First-principles data

According to PBE, a Sn-for-Fe substitution in MnFe2O4 (I4_1/amd) (on 1 of 8 sublattice sites) has a lattice parameter along the a axis of 6.043 Å.
At the LDA level, a neutral C interstitial in RuO2 (P4_2/mnm) (Ru-rich environment, 24 atoms per supercell) (remark: doubtful: it includes the strain energy of another functional's geometry) shows a formation enthalpy of 3.1 eV.
At the r2SCAN+D4 level, Au substituting for Ag in Na3AgIn2 (Fd-3m) (1 in 4) shows a DOS near EF (about ±0.4 eV) of 0.330 states/eV per atom.
According to LAK, ordered HfSe0.25S1.75 (P3m1) has an average electron effective mass of 0.58 m_e.
At the MACE-MPA-0 (machine-learned potential) level, Co2PtNi2 (R3m) shows an average volume per atom of 12 Å³/atom.
According to LAK, a Pb-for-In substitution (next to 4 As and 2 P) in In3P2As (I4/mmm) (16.7% Pb-doped) has a DOS near EF (about ±0.4 eV) of 0.435 states/eV per atom.
According to revPBE, Ca2Mn3O8 (C2/m) has a total magnetic moment per atom of 0.7 Bohr magnetons per atom.
According to rigid-ion Morse (force field), ordered Sn0.5Ge0.5TiO4 (P3) has a GH of 15.73 GPa, an E_Hill of 42.92 GPa, a Γ-point frequency of the computational cell's topmost phonon branch of 996.8 cm^-1, a Voigt-Reuss-Hill Poisson ratio ν_VRH of 0.364, a vL (polycrystal) of 5.478 km/s and a shear sound speed (polycrystalline) of 2.533 km/s.
At the PW91 level, the ordered ZnS0.8Se0.2 (11-20) surface (R3m) (t_film = 7.8 Å) shows a conduction band minimum below the vacuum level of 3.5 eV.
According to LDA, the Mo2Ni3P (10-10) surface (P6_3/mmc) (t_film = 12.2 Å) has a DOS near EF (about ±0.2 eV) of 1.079 states/eV per atom.
According to PET-OMAD-S (machine-learned potential), Cs2PbSnBrCl5 (P4/mmm) has a GH of 10.05 GPa, an E_Hill of 26.51 GPa, an elastic constant C11 of 38.29 GPa, an elastic constant C12 of 27.65 GPa, an elastic constant C13 of 7.95 GPa and an elastic constant C33 of 56.70 GPa.
At the PBEsol level, a Sb-for-Cd substitution in CdTe (on 1 of 16 sublattice sites) (remark: doubtful) shows a M_tot per cell of 0.926 μ_B.